Simulation summary

- gaseous tetrachlorooxotungsten (WOCl4), Cl atom (bonded to W; one of 4 alike), isolated molecule: r2SCAN on r2SCAN+rVV10 geometries ground-state QTAIM charge of Cl -0.46 e, net Bader charge of the core-ionized chlorine atom, core-hole charge included 0.13 e
- aqueous cleavage of the In-O bond of In(OH)2(H2O)-OSn(OH)3 (a cluster model of an oxide of In, Ga, Zn or Sn, such as IGZO or ITO) by OH⁻, 3 further explicit waters, etchant at 1 mol/L, hydrolysis: r2SCAN-D4/SMD//B3LYP-D4 (remark: this method missed its lab check; includes the metal's uptake of water; the metal may hold too few waters; forms with a further bridge, which can be much lower, were left out) Gibbs energy change ΔG for forming the prereaction complex from the separated reactants at 25 °C -134.2 kJ mol⁻¹, Gibbs energy of activation Δ‡G from separated reactants (indium–oxygen bond cleavage, T = 25 °C) -92.4 kJ mol⁻¹, G_rel of the product complex (25 °C, reference: infinitely separated reactants) -101.1 kJ mol⁻¹
- Al–ligand bond cleavage in adsorbed Al(N(CH3)2)3I yielding surface-bound Al(N(CH3)2)2I and N(CH3)2 fragments on Al-terminated Al3Ti(110): rev-vdW-DF2 stretched Al-N bond length in the TS geometry (bond breaking) 2.88 Å, absolute value of the transition-state imaginary frequency, frozen slab 58 cm^-1, q_ads(TS), net Bader charge -1.64 e, zero-point energy correction to the forward activation energy -0.07 eV
- bond scission of adsorbed CH2CHOH that gives CH2COH* and H* on nickel (111): harmonic transition-state theory on optB88-vdW//rev-vdW-DF2 (remark: the same calculation in rev-vdW-DF2 missed its lab check on barriers) decadic logarithm of the forward rate coefficient in s⁻¹ at 200 °C 8.0, decadic logarithm of the forward rate coefficient in s⁻¹ at 300 °C 8.8, decadic logarithm of the forward rate coefficient in s⁻¹ at 400 °C 9.5, lg(k_rev/s⁻¹) at 300 °C, site-normalised, unit coverages 7.7, log10 of the fraction of gas-phase collisions with the surface that lead to reaction at 300 °C -0.2
- Cu2O(100) with 5.6 bridging OH per nm² (a model of copper's native oxide), reaction O-H* + Hf(OiPr)4 → O-Hf(OiPr)3* + iPrOH (Hf(OiPr)4 = tetraisopropoxohafnium), 1.43 nm² cell, gas at 10 Pa: transition-state theory on optB88-vdW//r2SCAN+rVV10 (remark: r2SCAN+rVV10 missed its lab check on sticking probabilities; crowded by its periodic images) decadic logarithm of the reverse reaction rate constant, k in s⁻¹, at 250 °C 10.9, log10 γ (γ = reaction probability per collision) at 250 °C 0.0
- fluorinated (0001)-oriented alpha-phase Al2O3, fluorine areal density 10.2×10¹⁴ cm⁻², reaction Al* + 3 F* + pyridine(g) → Al vacancy + AlF3(py)(g) (py = pyridine) at a top Al atom (originally bonded to 3 F and 3 O), in a rebuilt form of the surface, 1.37 nm² cell: ωB97M-V//r2SCAN+rVV10 (remark: not checked against measurements; the starting site has a lower form; the surface has many rebuilt forms, and lower ones may exist) energy of the overall reaction per atom removed 2.65 eV
- wz-GaN:Ca,Si with 4.17% Ca and 4.17% Si as percentages of all cation sites, stress-free, one quasi-random Ga44Ca2Si2N48 cell: r2SCAN+rVV10 mean Ga charge state from Bader partitioning, positive for electron loss 1.66 e, mean Ca charge state from Bader partitioning, positive for electron loss 1.44 e, mean Si charge state from Bader partitioning, positive for electron loss 3.14 e, mean N charge state from Bader partitioning, positive for electron loss -1.72 e
- reaction Rh(acac)(CO)2(g) + 27/2 H2O2(g) → Rh(s) + 7 CO2(g) + 17 H2O(g), acac: acetylacetonate: r2SCAN+rVV10//rev-vdW-DF2 (remark: this method missed its lab check, putting depositions too far uphill) reaction energy without zero-point or thermal corrections -43.71 eV, Gibbs free energy of reaction at 200 °C and 1 bar partial pressure of each gas -49.96 eV, Gibbs free energy of reaction at 300 °C and 1 bar partial pressure of each gas -51.19 eV, Gibbs free energy of reaction at 400 °C and 1 bar partial pressure of each gas -52.39 eV
- GaN(10-10) (initially clean) + 2.0 HCl(ads) per nm², reaction HCl(g) → HCl(surface, split or whole), 0.99 nm² cell: rev-vdW-DF2//r2SCAN+rVV10 (remark: not checked against measurements) average reaction energy from zero to this coverage -3.07 eV, incremental reaction energy, averaged from 1.0 per nm² up to this coverage -3.27 eV
- thermal ALD of RuSi on Ru/Si-terminated CsCl-type RuSi(110) from Ru(acac)3, then SiHCl3, then H2, doses: 10 Pa for 2 s then 100 Pa for 10 s then 100 Pa for 10 s, with 5 s purges, acac: acetylacetonate: a mean-field microkinetic model on rev-vdW-DF2 (worse than guessing on published processes) (remark: this model missed its lab check; the model has no sink for the precursor's carbon, so any that stays limits growth; some by-products' volatility is assumed; saturation is unsure, as dense layers rebuild the surface; no growth of RuSi, with solid SiO2 favoured; that may be false, as this functional puts deposition too far uphill) net Ru loading per cycle at T = 200 °C 0.0097 atoms/nm², net Si loading per cycle at T = 200 °C 0.015 atoms/nm²
- Y-doped, O-deficient Pca2_1 ZrO2 with Y on 6.25% of cation sites and O vacancies on 1.56% (charge-compensating) plus 3.12% (uncompensated) of the O sites, stress-free, one quasi-random Zr30Y2O61 cell: r2SCAN+rVV10 average transverse effective charge Z*T of Y 3.86 e, average transverse effective charge Z*T of Zr 5.26 e, average transverse effective charge Z*T of O -2.71 e
- a-Si3N4 with 4.3 NH2/nm² and 4.3 NH/nm², surface Si atom (bonded to 4 N, and to O of the adsorbate; 1.7 Å below the adsorbate-free surface's top heavy atom) beside intact adsorbed Hf(OMe)4, coverage 0.86 per nm²: r2SCAN on r2SCAN+rVV10 geometries (remark: one small patch, and a learned potential made the glass; the surface is metastable, as it has a lower form) ground-state QTAIM charge of Si 3.08 e, net Bader charge of the core-ionized silicon atom, core-hole charge included 2.93 e
- gas-phase reaction GeH3(OtBu) → GeH2 + tBuOH: transition-state theory on ωB97M-V//PBE0-D3(BJ) (remark: not checked against measurements) log10[k∞(200 °C)/s⁻¹] -12.5, log10[k∞(300 °C)/s⁻¹] -7.9, log10[k∞(400 °C)/s⁻¹] -4.7
- Ni3Sb (space group Pmmn, #59), r2SCAN structure, axes a < c < b: r²SCAN Sharvin conductance per unit area through the (001) plane 0.858 ×10¹⁵ S/m², Sharvin conductance per unit area through the (100) plane 0.976 ×10¹⁵ S/m², Sharvin conductance per unit area through the (010) plane 0.742 ×10¹⁵ S/m², Sharvin conductance per unit area through the (110) plane 0.923 ×10¹⁵ S/m², Sharvin conductance per unit area through the (101) plane 0.960 ×10¹⁵ S/m², Sharvin conductance per unit area through the (011) plane 0.796 ×10¹⁵ S/m²
- low-density amorphous structure of InGaZnO4 at 5.24 grams per cubic centimetre, Ga atom (bonded to 4 O; 1.84 Å from the defect) at an O vacancy (charge 0; the missing O was bonded to 1 In, 2 Ga and 1 Zn; nearest metals Zn at 1.7 Å, Ga at 1.8 Å, Ga at 1.9 Å, In at 2.5 Å and Zn at 3.7 Å): HSE06 on r2SCAN geometries (remark: such values missed their lab check; a learned potential made the glass) NQCC C_Q for Ga-71 -12.5 MHz
- rutile TiO2 with 1 Si for Ti in 8 formula units, (001) film at 0% biaxial strain, space group C2/m, the ideal rutile cell's axes a ≤ b: PBEsol on r2SCAN+rVV10 geometries (remark: not checked against measurements) average BEC of O along a -2.87 e, mean Born effective charge Z*bb of O -2.87 e, site-averaged BEC of O along c -3.49 e